Calculated properties

At the ωB97X-D3(BJ) level, the gas-phase ligand exchange ReF6 + BH3 → ReHF5 + BH2F shows a Re-F distance (reacting bond in the first reactant) of 1.82 Å, a Re-F Mayer bond order (reacting bond in the first reactant) of 1.07, a Hirshfeld charge on the Re in the first reactant of 0.92 e, a B-H distance (reacting bond in the second reactant) of 1.20 Å, a B-H Mayer bond order (reacting bond in the second reactant) of 0.98 and a Hirshfeld charge on the B in the second reactant of 0.18 e.